Calculated properties

gaseous MoCl5(OSiMe3)⁺, doublet, cation of: pentachloro(trimethylsiloxo)molybdenum / ωB97X-D3(BJ) (remark: the ion is at best metastable) / energy of zero-point vibrations 3.360 eV